r2SCAN+rVV10 in VASP predicts that OH adsorbed on GaN(10-10), with one OH on each top Ga and one H on each top N (molecular adsorbate, areal density 1.01 nm⁻²) (remark: not checked against measurements; at best metastable, as a reacted form is lower in r2SCAN+rVV10) has an E_ad (negative values indicate attraction to the surface) of -0.61 eV.
ωB97M-V//r2SCAN+rVV10 gives Pt(MeCp)Me3 adsorbed on bare GaAs(110) (molecular adsorbate, areal density 0.74 nm⁻²) (remark: the same calculation in r2SCAN+rVV10 missed its lab check; partly dissociated, with a bond stretched by over 18%) an E_ad (negative values indicate attraction to the surface) of -0.94 eV.